## bare Ag(111), ordered monolayer of the thiol C6HF5S (R-SH → RS* + ½ H2, R = pentafluorophenyl), 2.78 molecules per nm², 1 per cell
BEEF-vdW on rev-vdW-DF2 geometries results
remark: this kind of calculation missed its lab check; without the metal adatoms that real thiolates bind; such changes were mostly too negative
work function shift relative to the uncoated surface: 0.92 eV

## HfZrO4 in Pc, Ta on Hf's site next to a vacancy of Zr, an ordered alloy, in its lowest form at each charge
HSE06 hybrid DFT results
remark: the supercell may bias an open shell's anisotropy; not checked against measurements
ΔEf (q = -4, EF = E_VBM) at a hydrostatic volume change ΔV/V0 = -1.5%: 164 meV
ΔEf (q = -4, EF = E_VBM) at a hydrostatic volume change ΔV/V0 = +1.5%: -171 meV
formation energy at -2% (001) biaxial strain relative to the unstrained crystal, charge state -4, Fermi level at the valence band maximum: 50 meV
formation energy at +2% (001) biaxial strain relative to the unstrained crystal, charge state -4, Fermi level at the valence band maximum: -232 meV
strain-induced shift in formation energy for charge state q = -4 with EF at the valence band maximum, uniaxial stress along [100], ε = -1%: -69 meV
strain-induced shift in formation energy for charge state q = -4 with EF at the valence band maximum, uniaxial stress along [100], ε = +1%: 50 meV

## amorphous In-Zn-O with In:Zn = 2:1, O atom (bonded to 3 In; 2.12 Å from the defect) at interstitial H (charge +1; as a hydroxyl; nearest metals Zn at 2.4 Å, In at 2.6 Å, In at 2.8 Å, In at 2.8 Å and In at 3.4 Å)
r2SCAN meta-GGA results
remark: such values missed their lab check; a learned potential made the glass; includes a lasting rearrangement of the glass
¹⁷O quadrupolar coupling constant C_Q: 2.74 MHz
η (EFG): 0.46

## gas-phase dissociative ionization e⁻ + ZrCp(NMe2) → ZrCp⁺ + NMe2 + 2 e⁻
CCSD(T)//ωB97X-D3(BJ) results
remark: not checked against measurements
thermochemical threshold at 0 K: 9.44 eV

## reaction Ni(tmeda)Cl* + AlH3Cl* → NiH(tmeda)Cl* + AlH2Cl* on Al-terminated Ni2Al3(10-11), tmeda: tetramethylethylenediamine
harmonic transition-state theory on optB88-vdW//rev-vdW-DF2 results
remark: the same calculation in rev-vdW-DF2 missed its lab check on barriers; the barrier may be far too high, as the path may not begin at the reactant's lowest pose; only an estimate, as no saddle converged
log10 of the forward rate constant in site⁻¹ s⁻¹ at 200 °C and unit coverages: 7.5
log10 of the forward rate constant in site⁻¹ s⁻¹ at 300 °C and unit coverages: 8.5
log10 of the forward rate constant in site⁻¹ s⁻¹ at 400 °C and unit coverages: 9.2
log10 kb (s⁻¹ per site, unit coverages) at 300 °C: 7.3

## GeSe2 with an amorphous structure, reaction Se-Se + HBr → Se-Br + H-Se of one molecule with one Se-Se bond, at one 2.34 Å bond picked for a low transition state and for a low product, with the attacked Se bonded to 1 Se and 1 Ge, and the leaving Se to 1 Se and 1 Ge at an angle of 101° to the bond, in the product
r2SCAN+rVV10 results
remark: a learned potential made the glass
net atomic charge on the attacked Se (Bader): -0.09 e
atoms-in-molecules (AIM) net charge of the leaving selenium: -0.11 e
Bader charge on the Br atom of the molecule: -0.33 e
net Bader charge on the transferring H: -0.02 e

## tungstenite (WS2) in P63/mmc, hexagonal, hydrogen–molybdenum complex (H_i–Mo_W), 2H polytype, at the measured lattice, charge 0, Cs symmetry, local vibrational mode: the 4th highest of 4, mostly of atoms other than the defect's H, in a phonon gap
r2SCAN meta-GGA results
remark: its lab check passed, but had no case like this
change in harmonic wavenumber upon deuteration at the defect's H site: -6.6 1/cm
H/D wavenumber ratio in the harmonic approximation on deuteration of the defect: 1.028
vibrational isotope shift Δν in the harmonic approximation with one S lying 1.40 Å from the defect's H changed from ³²S to ³⁴S: -5.5 1/cm

## uncovered (110) face of tungsten, C atom (bonded to 3 H and C) of intact adsorbed BuNH2, at a coverage of 0.88/nm²
r2SCAN ΔSCF on r2SCAN+rVV10 geometries results
remark: not checked against measurements
initial-state part of the C 1s shift (relative to C bonded to 3 H and C in gaseous BuNH2, after adding the adsorbate-free surface's work function): 1.04 eV

## pristine surface of amorphous Al2O3, surface Al atom (bonded to 3 O, and to C of the adsorbate; 0.1 Å below the adsorbate-free surface's top heavy atom) beside intact adsorbed AlMe3, at a coverage of 0.90/nm²
r2SCAN+rVV10 results
remark: one small patch, and a learned potential made the glass; at best metastable, as a reacted form is lower
shortest Al-O bond distance: 1.70 Å
largest bonded Al–O distance: 1.79 Å
surface–adsorbate Al–C bond length: 2.05 Å

## amorphous In-Ga-Zn oxide (In:Ga:Zn = 2:3:1), O atom (bonded to 1 In and 2 Ga; 2.80 Å from the defect) at an O vacancy with one H 2.6 Å away (charge -1; as H on metal; the missing O was bonded to 3 In; the metals nearest to the vacant site are In at 1.5 Å, In at 2.0 Å, In at 2.3 Å, Ga at 3.1 Å and Zn at 3.2 Å)
HSE06 on r2SCAN geometries results
remark: such values missed their lab check; a learned potential made the glass; metals trap two of the electrons, and in HSE06 such forms are almost never as stable as charge +1; the sign means little, as η is near 1
¹⁷O quadrupolar coupling constant C_Q: -4.57 MHz

## gas-phase dissociative attachment (e + GeCl4(NH3) → NH3 + GeCl4⁻)
CCSD(T)//ωB97X-D3(BJ) results
remark: not checked against measurements
thermochemical threshold at 0 K: -1.65 eV

## a Si vacancy with added H near the interface of nitrided SiO2 on 4H-SiC(11-20), 2.2 Å into the 4H-SiC from interface 1
HSE06 hybrid DFT results
remark: one site in one model
M_tot (spin) for charge state -3: 0.00 μ_B
shortest bond length of the H atom, to C, charge state -3: 1.100 Å
partial charge of the hydrogen atom from intrinsic atomic orbitals, charge state -3: 0.25 e

## amorphous In-Ga-O with In:Ga = 3:1, In atom (bonded to 6 O and 1 H; to 6 O without the defect; 2.43 Å from the defect) at interstitial H (charge -1; as H on metal; nearest metals In at 1.9 Å, In at 1.9 Å, In at 2.4 Å, In at 3.1 Å and In at 3.2 Å)
r2SCAN meta-GGA results
remark: not checked against measurements; a learned potential made the glass; usually not the lowest form at this charge; without the cell's charged background, about 0.2 eV higher per unit of positive charge; with the core hole its sign may differ
initial-state ΔBE(In 1s) vs. the In mean in the defect-free film: -0.03 eV
ΔEB(In 1s, initial state) with respect to the same site in the defect-free cell: 0.10 eV

## amorphous Ga-Zn-O with Ga:Zn = 5:1, Ga atom (neighbours O at 1.88, 1.91, 1.95, 1.96 and 1.98 Å; nearest metal Ga at 2.71 Å), pristine structure from quench run 3
r2SCAN ΔSCF results
remark: not checked against measurements; a learned potential made the glass
core-electron binding energy shift ΔCEBE of Ga 2p from the Ga mean in the defect-free film: -0.19 eV

## hydroxylated bixbyite In2O3(111), with 3.4 bridging OH per nm², Sn atom (in C4H13N2OSn; bonded to O and 2 N, and to 2 O of the surface) of the adsorbed product of the step O-Sn(NMe2)3* + H2O → O-Sn(NMe2)2(OH)* + HNMe2 (earlier: Sn(NMe2)4 binds at O-H and loses NMe2 as HNMe2), coverage 0.56 per nm²
HSE06 ΔSCF on r2SCAN+rVV10 geometries results
remark: not checked against measurements; the product may have lower forms
core-level shift ΔEB of Sn 3d5/2 referenced to Sn bonded to 4 N in isolated TDMASn molecules: -1.11 eV

## unpassivated (110) face of rutile-structured TiO2, ordered monolayer of the thiol C11H25NS (R-SH → RS* + H*, R = 11-aminoundecyl, H* on a surface anion)
optB88-vdW on rev-vdW-DF2 geometries results
remark: not checked against measurements; sensitive to the slab's thickness; a small difference, which magnifies errors; at one density or more, not every molecule is bonded to the surface; at one density or more, protons moved, so the layer isn't quite the equation's product
grafting energy per additional molecule between grafting densities of 3.49 and 5.23 nm⁻² (negative = favourable): -1.7 eV